Computed values

At the r2SCAN level, rhombohedral Mo₃C₂ (space group R-3c) shows a volume of 12 Å³ per atom.